Calculated properties

[r²SCAN molecular dynamics] reconstructed amorphous Si3N4 with NH2 and NH, plus 0.9 HCl per nm², recoil ejection of Cl from the surface, PKA: Cl with 1 Cl–Si bond to the surface, depth from topmost atom: 0.42 Å, E_PKA = 6.127 eV, direction: outward normal, cell: 1.16 nm², temperature: 0 K, one trajectory (remark: the fragment may still share charge with the slab where its flight was stopped; a learned potential made the glass): perpendicular kinetic energy E_⊥ of Cl at 10.3 fs = 5.07 eV, perpendicular kinetic energy E_⊥ of Cl at 19.3 fs = 3.98 eV, perpendicular kinetic energy E_⊥ of Cl at 31.3 fs = 2.97 eV, perpendicular kinetic energy E_⊥ of Cl at 44.8 fs = 2.26 eV, perpendicular kinetic energy E_⊥ of Cl at 59.8 fs = 1.86 eV
[r²SCAN molecular dynamics] (110) surface of copper, initially bare, with 8.4 chlorine atoms added per square nanometer, recoil ejection of Cl from the surface, single trajectory, Cl bonded to 3 Cu atoms of the slab and 0.41 Å lower than the highest atom, given 3.584 eV of kinetic energy along the outward normal, 0.72 nm² supercell, T = 0 K: perpendicular kinetic energy E_⊥ of Cl at 13.51 fs = 3.01 eV, perpendicular kinetic energy E_⊥ of Cl at 25.26 fs = 2.26 eV, perpendicular kinetic energy E_⊥ of Cl at 42.09 fs = 1.46 eV, perpendicular kinetic energy E_⊥ of Cl at 63.18 fs = 0.91 eV, perpendicular kinetic energy E_⊥ of Cl at 84.67 fs = 0.62 eV